| formula | theory | remark | result |
|---|---|---|---|
| pseudomorphic Pb on monolayer WSe2 | DFT-PBEsol | the same calculation in r2SCAN+rVV10 missed its lab check on wetting | energy change per atom on transferring metal from its unstrained bulk to monolayer 1 (negative when it wets) 0.52 eV; incremental formation energy per atom of layer 2 vs. unstrained bulk metal -0.10 eV; incremental formation energy per atom of layer 3 vs. unstrained bulk metal 0.16 eV; change in surface energy on adding the first monolayer, relative to the bulk metal 0.91 J m-2 |
| pseudomorphic Os on Nb(110) | r2SCAN+rVV10 | this method missed its lab check on wetting; a stack has a lower form in a 2×2 cell | energy change per atom on transferring metal from its unstrained bulk to monolayer 1 (negative when it wets) 0.47 eV; incremental formation energy per atom of layer 2 vs. unstrained bulk metal 0.94 eV; incremental formation energy per atom of layer 3 vs. unstrained bulk metal 0.59 eV; change in surface energy on adding the first monolayer, relative to the bulk metal 0.98 J m-2; per-atom atomization energy of the first adsorbed monolayer, to free atoms and the bare substrate 8.09 eV; ΔE_bury per atom (first ML beneath one substrate layer) -0.40 eV |